Simulation summary

| Crystal | Method | Result |
|---|---|---|
| P63/mmc Ta4AlC3(0001) on Fm-3m TiC(100) | r²SCAN+rVV10 | separation work 4.07 J/m^2; closest atomic contact across the interface 2.22 Å; Φ(film) − Φ(substrate) 0.322 eV |
| SrTiO$_3$(100) (Pm$\bar{3}$m) with a K$_3$OI(100) (Pm$\bar{3}$m) overlayer | r²SCAN+rVV10 | separation work 2.58 J/m^2; closest atomic contact across the interface 1.80 Å; interfacial dipole energy -3.18 eV |